First-principles data

| Formula | Space group | Method | Largest on-site spin moment [μ_B] |
|---|---|---|---|
| CsSrVO₄ | P2₁2₁2₁ | r²SCAN | 0.000 |